DFT results

crystal & case & theory & remark & result \\
\hline
clean Si(100)-p(2×2) buckled-dimer surface after addition of 8.5 Cl atoms per nm² & recoil ejection of Cl from the surface, topmost Cl, bonded to 1 surface Si atom, initial velocity along the outward normal, 1.18 nm² supercell, T = 0 K & RPBE on r2SCAN geometries & the same calculation in r2SCAN missed its lab check on differences between elements' cohesive energies & ΔE for removal of neutral Cl to infinity (all atoms frozen) 4.03 eV \\
initially bare Cu(111), then modified (added F: 9.1 per nm²) & recoil ejection of Cu from the surface, kick along the outward normal to the Cu atom, which has 9 Cu-Cu and 2 Cu-F bonds to the surface and lies 1.33 Å below the highest atom, 0.66 nm² cell at 0 K & r2SCAN & this method missed its lab check on differences between elements' cohesive energies & ΔE for removal of neutral Cu to infinity (all atoms frozen) 4.62 eV \\
O-modified Al(110) (8.9 O nm⁻² added to the bare surface) & recoil ejection of O from the surface, topmost O, bonded to 2 Al atoms of the slab, initial velocity along the outward normal, 0.90 nm² supercell, T = 0 K & PBEsol on r2SCAN geometries & the same calculation in r2SCAN missed its lab check on differences between elements' cohesive energies & ΔE for removal of neutral O to infinity (all atoms frozen) 8.84 eV \\
restructured form of amorphous HfO2 with F & recoil ejection of HfF from the surface, kick along the outward surface normal applied to HfF as a unit, bridging ligands included, 4 Hf-O, 2 Hf-F and 1 F-Hf surface bonds, Hf 3.49 Å beneath the topmost atom, 1.19 nm² supercell, T = 0 K & HSE06 on r2SCAN geometries & not checked against measurements; a learned potential made the glass & E_removal (neutral HfF to infinite separation, unrelaxed) 21.65 eV \\
non-crystalline Al2O3 with OH, rearranged, then with 5.4 fluorine per nm² replacing OH & recoil ejection of AlF from the surface, outward normal recoil direction for the entire AlF unit, held by 2 Al-O and 2 Al-F bonds to the surface, Al 1.39 Å below the uppermost atom, 1.11 nm² slab at 0 K & r2SCAN+rVV10 on r2SCAN geometries & not checked against measurements; a learned potential made the glass & E_removal (neutral AlF to infinite separation, unrelaxed) 12.99 eV \\
hydroxylated anatase TiO2(001), with 4.7 terminal OH per nm² & recoil ejection of O from the surface, O knocked outward at 0° to the surface normal, starting 1.62 Å below the highest atom, 2 O-Ti bonds to the substrate, 1.28 nm² supercell at 0 K & RPBE on r2SCAN geometries & not checked against measurements & ΔE for removal of neutral O to infinity (all atoms frozen) 8.31 eV \\
SiO2 α-quartz (0001) with 9.7 Q2 silanols per nm², subsequently modified by adding 4.2 HCl per nm² & recoil ejection of H2O from the surface, whole H2O group kicked along the outward surface normal, 1 O–Si bond to the surface, group's O atom 3.30 Å below the topmost atom, 1.44 nm² cell, 0 K & r2SCAN & not checked against measurements & E_removal (neutral H2O to infinite separation, unrelaxed) 4.49 eV \\